Simulation summary

Ag1 Bi2 Cl1 Se3 (P2$_1$/m, No. 11) by r²SCAN+rVV10 → nearest neighbours (Bi–Se) 2.72 Å, nearest neighbours (Ag–Se) 2.77 Å, nearest neighbours (Bi–Cl) 3.00 Å
Ba2MgGa4Sn3 (P-4m2) by r2SCAN meta-GGA → nearest neighbours (Ga–Sn) 2.73 Å, nearest neighbours (Mg–Ga) 2.84 Å, nearest neighbours (Ba–Ga) 3.64 Å
ordered ZnSn$_{0.5}$Ge$_{0.5}$N$_2$ (Pmn2$_1$, No. 31) by r2SCAN meta-GGA → nearest neighbours (Ge–N) 1.86 Å, nearest neighbours (Zn–N) 2.03 Å, nearest neighbours (Sn–N) 2.06 Å
Ni1 Se2 Zr1 (P2/m, No. 10) by r2SCAN meta-GGA → nearest neighbours (Ni–Se) 2.29 Å, nearest neighbours (Zr–Se) 2.66 Å
Rb6Br2Cl3F (C2/m) by r²SCAN+rVV10 → nearest neighbours (Rb–F) 2.98 Å, nearest neighbours (Rb–Cl) 3.20 Å, nearest neighbours (Rb–Br) 3.30 Å
C2 Ga1 Ge1 Nb4 (P-6m2, No. 187) by r2SCAN meta-GGA → nearest neighbours (Nb–C) 2.19 Å, nearest neighbours (Nb–Ge) 2.72 Å, nearest neighbours (Nb–Ga) 2.81 Å
Mn1 Zr3 (Cmcm, No. 63) by r2SCAN meta-GGA → nearest neighbours (Zr–Mn) 2.81 Å
ordered Mg$_{1.5}$Zn$_{4.5}$Au (Immm, No. 71) by r2SCAN meta-GGA → nearest neighbours (Zn–Zn) 2.49 Å, nearest neighbours (Au–Zn) 2.66 Å, nearest neighbours (Mg–Zn) 2.82 Å
Ge6 Pd1 Yb2 (Amm2, No. 38) by r2SCAN meta-GGA → nearest neighbours (Pd–Ge) 2.45 Å, nearest neighbours (Ge–Ge) 2.47 Å, nearest neighbours (Yb–Ge) 3.01 Å
La5 Pb3 Zn1 (P6$_3$/mcm, No. 193) by r2SCAN meta-GGA → nearest neighbours (La–Zn) 3.17 Å, nearest neighbours (La–Pb) 3.30 Å, nearest neighbours (La–La) 3.48 Å
Au2 Rh1 Sc3 (P4/mmm, No. 123) by r2SCAN meta-GGA → nearest neighbours (Sc–Rh) 2.81 Å, nearest neighbours (Sc–Au) 2.91 Å
Ir2 Ti3 W1 (Cmmm, No. 65) by r2SCAN meta-GGA → nearest neighbours (Ti–W) 2.67 Å, nearest neighbours (Ti–Ir) 2.70 Å
ScNbO4 (Cmmm) by r2SCAN meta-GGA → nearest neighbours (Nb–O) 1.95 Å, nearest neighbours (Sc–O) 2.08 Å
Nb4C2SbAs (P-6m2) by r2SCAN meta-GGA → nearest neighbours (Nb–C) 2.21 Å, nearest neighbours (Nb–As) 2.67 Å, nearest neighbours (Nb–Sb) 2.91 Å
Bi1 K3 Se6 Tm2 (C2/m, No. 12) by r²SCAN+rVV10 → nearest neighbours (Tm–Se) 2.84 Å, nearest neighbours (Bi–Se) 2.94 Å, nearest neighbours (K–Se) 3.21 Å
Cl1 Cu1 I2 (P2$_1$/m, No. 11) by r²SCAN+rVV10 → nearest neighbours (Cu–Cl) 2.30 Å, nearest neighbours (Cu–I) 2.55 Å